Computed values

- amorphous InGaZnO4 (cooled at 3 K/ps), O atom (bonded to 1 In, 1 Ga and 1 Zn; 2.92 Å from the defect) at an O vacancy holding one H (charge +1; as H on metal; the missing O was bonded to 1 In, 1 Ga and 1 Zn; nearest metals Zn at 1.8 Å, In at 2.0 Å, Ga at 2.5 Å, Ga at 3.3 Å and In at 3.7 Å): HSE06 on r2SCAN geometries (remark: such values missed their lab check; a learned potential made the glass; the sign means little, as η is near 1) oxygen-17 quadrupolar coupling C_Q 3.59 MHz
- amorphous ternary oxide containing gallium and zinc in a mole ratio of 2 to 1, O atom (bonded to 1 Ga and 2 Zn; 1.60 Å from the defect) at an O vacancy holding two H (charge +2; as one H on metal and a hydroxyl; the missing O was bonded to 2 Ga and 2 Zn; nearest metals Ga at 1.7 Å, Ga at 2.3 Å, Zn at 2.4 Å, Zn at 2.5 Å and Ga at 3.5 Å): r²SCAN (remark: such values missed their lab check; a learned potential made the glass) oxygen-17 quadrupolar coupling C_Q -2.97 MHz, quadrupolar asymmetry parameter η_Q 0.78